DFT results

Compound	Space group	System	Theory	Remark	Result
MnFeSn	Pnma, no. 62	-	HSE06	doubtful	volume 17.1 Å³/atom
NaAlSi	P4/nmm, no. 129	-1% biaxial strain in the (001) plane	PBEsol+D3(BJ)	-	density of states within about 0.2 eV of the Fermi level 0.166 states/eV per atom; energy relative to the unstrained cell 1.719 meV/atom; mean in-plane stress, positive in tension -1.240 GPa
MgZn2SeTe2	Immm, no. 71	-	SevenNet-0 (machine-learned potential)	-	volume 23.3 Å³/atom
BaAu2SiS3Se	C2, no. 5	C2 order with 50% unlike pairs	PBEsol	-	electron effective mass 0.29 m_e